## LaCu7O12 (Im-3)
r2SCAN results
√⟨u²⟩ per Cartesian component for La at 298 K: 0.059 Å
√⟨u²⟩ per Cartesian component for Cu at 298 K: 0.058 Å
√⟨u²⟩ per Cartesian component for O at 298 K: 0.071 Å

## orthorhombic TaCaO2N (Pmc21, #26)
r2SCAN results
√⟨u²⟩ per Cartesian component for Ca at 298 K: 0.085 Å
√⟨u²⟩ per Cartesian component for Ta at 298 K: 0.055 Å
√⟨u²⟩ per Cartesian component for O at 298 K: 0.081 Å
√⟨u²⟩ per Cartesian component for N at 298 K: 0.075 Å

## monoclinic PrP5 (P21/m, #11)
r2SCAN results
√⟨u²⟩ per Cartesian component for Pr at 298 K: 0.086 Å
√⟨u²⟩ per Cartesian component for P at 298 K: 0.092 Å

## HfFeRuSn (F-43m)
r2SCAN results
√⟨u²⟩ per Cartesian component for Hf at 298 K: 0.055 Å
√⟨u²⟩ per Cartesian component for Fe at 298 K: 0.063 Å
√⟨u²⟩ per Cartesian component for Ru at 298 K: 0.056 Å
√⟨u²⟩ per Cartesian component for Sn at 298 K: 0.059 Å

## AlB2-type MnB2
r2SCAN results
√⟨u²⟩ per Cartesian component for Mn at 298 K: 0.062 Å
√⟨u²⟩ per Cartesian component for B at 298 K: 0.061 Å

## orthorhombic In2Ca3P4 (Pnnm, #58)
r2SCAN results
√⟨u²⟩ per Cartesian component for Ca at 298 K: 0.109 Å
√⟨u²⟩ per Cartesian component for In at 298 K: 0.091 Å
√⟨u²⟩ per Cartesian component for P at 298 K: 0.093 Å

## cubic BiAgCaSr (F-43m, #216)
r2SCAN+rVV10 results
√⟨u²⟩ per Cartesian component for Sr at 298 K: 0.120 Å
√⟨u²⟩ per Cartesian component for Ca at 298 K: 0.124 Å
√⟨u²⟩ per Cartesian component for Ag at 298 K: 0.172 Å
√⟨u²⟩ per Cartesian component for Bi at 298 K: 0.115 Å

## WC-type RuB
r2SCAN results
√⟨u²⟩ per Cartesian component for Ru at 298 K: 0.044 Å
√⟨u²⟩ per Cartesian component for B at 298 K: 0.066 Å

## triclinic FeMgF6 (P-1, #2)
r2SCAN+U results
√⟨u²⟩ per Cartesian component for Mg at 298 K: 0.098 Å
√⟨u²⟩ per Cartesian component for Fe at 298 K: 0.085 Å
√⟨u²⟩ per Cartesian component for F at 298 K: 0.120 Å

## orthorhombic MnSrO2I (Cmcm, #63)
r2SCAN+U results
√⟨u²⟩ per Cartesian component for Sr at 298 K: 0.098 Å
√⟨u²⟩ per Cartesian component for Mn at 298 K: 0.096 Å
√⟨u²⟩ per Cartesian component for O at 298 K: 0.100 Å
√⟨u²⟩ per Cartesian component for I at 298 K: 0.122 Å

## rhombohedral AlCo5O8 (R-3m, #166)
r2SCAN+U results
√⟨u²⟩ per Cartesian component for Co at 298 K: 0.056 Å
√⟨u²⟩ per Cartesian component for Al at 298 K: 0.058 Å
√⟨u²⟩ per Cartesian component for O at 298 K: 0.063 Å

## tetragonal AgNaF4 (I4/mcm, #140)
r2SCAN results
√⟨u²⟩ per Cartesian component for Na at 298 K: 0.126 Å
√⟨u²⟩ per Cartesian component for Ag at 298 K: 0.098 Å
√⟨u²⟩ per Cartesian component for F at 298 K: 0.132 Å

## Y6Al2SiS14 (P3)
r2SCAN results
√⟨u²⟩ per Cartesian component for Y at 298 K: 0.092 Å
√⟨u²⟩ per Cartesian component for Al at 298 K: 0.089 Å
√⟨u²⟩ per Cartesian component for Si at 298 K: 0.081 Å
√⟨u²⟩ per Cartesian component for S at 298 K: 0.090 Å

## tetragonal Cu6SrP2 (P4/mmm, #123)
r2SCAN results
√⟨u²⟩ per Cartesian component for Sr at 298 K: 0.103 Å
√⟨u²⟩ per Cartesian component for Cu at 298 K: 0.115 Å
√⟨u²⟩ per Cartesian component for P at 298 K: 0.099 Å

## K5AuO2I2 (Pbam)
r2SCAN+rVV10 results
√⟨u²⟩ per Cartesian component for K at 298 K: 0.137 Å
√⟨u²⟩ per Cartesian component for Au at 298 K: 0.104 Å
√⟨u²⟩ per Cartesian component for O at 298 K: 0.119 Å
√⟨u²⟩ per Cartesian component for I at 298 K: 0.134 Å

## In2Te5(I)
r2SCAN+rVV10 results
√⟨u²⟩ per Cartesian component for In at 298 K: 0.164 Å
√⟨u²⟩ per Cartesian component for Te at 298 K: 0.155 Å

## YCu3Co4O12 (Im-3)
r2SCAN+U results
√⟨u²⟩ per Cartesian component for Y at 298 K: 0.060 Å
√⟨u²⟩ per Cartesian component for Cu at 298 K: 0.053 Å
√⟨u²⟩ per Cartesian component for Co at 298 K: 0.047 Å
√⟨u²⟩ per Cartesian component for O at 298 K: 0.066 Å

## MnP-type CoP
r2SCAN results
√⟨u²⟩ per Cartesian component for Co at 298 K: 0.063 Å
√⟨u²⟩ per Cartesian component for P at 298 K: 0.061 Å

## orthorhombic Gd2CaO4 (Pnma, #62)
r2SCAN results
√⟨u²⟩ per Cartesian component for Ca at 298 K: 0.098 Å
√⟨u²⟩ per Cartesian component for Gd at 298 K: 0.069 Å
√⟨u²⟩ per Cartesian component for O at 298 K: 0.088 Å

## CaMgSi (Pnma)
r2SCAN results
√⟨u²⟩ per Cartesian component for Ca at 298 K: 0.097 Å
√⟨u²⟩ per Cartesian component for Mg at 298 K: 0.096 Å
√⟨u²⟩ per Cartesian component for Si at 298 K: 0.088 Å

## tetradymite-type Sb2Te2Se (R-3m)
r2SCAN+rVV10 results
√⟨u²⟩ per Cartesian component for Sb at 298 K: 0.126 Å
√⟨u²⟩ per Cartesian component for Te at 298 K: 0.115 Å
√⟨u²⟩ per Cartesian component for Se at 298 K: 0.108 Å

## rhombohedral ZrCaO3 (R-3, #148)
r2SCAN results
√⟨u²⟩ per Cartesian component for Ca at 298 K: 0.079 Å
√⟨u²⟩ per Cartesian component for Zr at 298 K: 0.064 Å
√⟨u²⟩ per Cartesian component for O at 298 K: 0.081 Å

## rhombohedral HoCsS2 (R-3m, #166)
r2SCAN+rVV10 results
√⟨u²⟩ per Cartesian component for Cs at 298 K: 0.123 Å
√⟨u²⟩ per Cartesian component for Ho at 298 K: 0.085 Å
√⟨u²⟩ per Cartesian component for S at 298 K: 0.091 Å

## rhombohedral SnIn4CuS8 (R3m, #160)
r2SCAN results
√⟨u²⟩ per Cartesian component for Cu at 298 K: 0.137 Å
√⟨u²⟩ per Cartesian component for In at 298 K: 0.107 Å
√⟨u²⟩ per Cartesian component for Sn at 298 K: 0.107 Å
√⟨u²⟩ per Cartesian component for S at 298 K: 0.102 Å

## Heusler AlMnPd2 (Fm-3m, #225)
r2SCAN results
√⟨u²⟩ per Cartesian component for Pd at 298 K: 0.093 Å
√⟨u²⟩ per Cartesian component for Mn at 298 K: 0.087 Å
√⟨u²⟩ per Cartesian component for Al at 298 K: 0.091 Å

## monoclinic NiLiO2 (C2/m, #12)
r2SCAN+U results
√⟨u²⟩ per Cartesian component for Li at 298 K: 0.112 Å
√⟨u²⟩ per Cartesian component for Ni at 298 K: 0.057 Å
√⟨u²⟩ per Cartesian component for O at 298 K: 0.071 Å

## Cu2Al3 (P-3m1)
r2SCAN results
√⟨u²⟩ per Cartesian component for Cu at 298 K: 0.085 Å
√⟨u²⟩ per Cartesian component for Al at 298 K: 0.088 Å

## SrCrSi4O10 (P4/ncc)
r2SCAN+U results
√⟨u²⟩ per Cartesian component for Sr at 298 K: 0.093 Å
√⟨u²⟩ per Cartesian component for Cr at 298 K: 0.086 Å
√⟨u²⟩ per Cartesian component for Si at 298 K: 0.079 Å
√⟨u²⟩ per Cartesian component for O at 298 K: 0.123 Å

## L12 Pd3Y
r2SCAN results
√⟨u²⟩ per Cartesian component for Y at 298 K: 0.076 Å
√⟨u²⟩ per Cartesian component for Pd at 298 K: 0.082 Å

## CuNi9O10 (P-1)
r2SCAN+U results
√⟨u²⟩ per Cartesian component for Cu at 298 K: 0.065 Å
√⟨u²⟩ per Cartesian component for Ni at 298 K: 0.062 Å
√⟨u²⟩ per Cartesian component for O at 298 K: 0.072 Å

## CsNiF3 (R-3m)
r2SCAN+U results
√⟨u²⟩ per Cartesian component for Cs at 298 K: 0.115 Å
√⟨u²⟩ per Cartesian component for Ni at 298 K: 0.088 Å
√⟨u²⟩ per Cartesian component for F at 298 K: 0.111 Å

## Sc5Sb4S (I4/mmm)
r2SCAN results
√⟨u²⟩ per Cartesian component for Sc at 298 K: 0.118 Å
√⟨u²⟩ per Cartesian component for Sb at 298 K: 0.082 Å
√⟨u²⟩ per Cartesian component for S at 298 K: 0.107 Å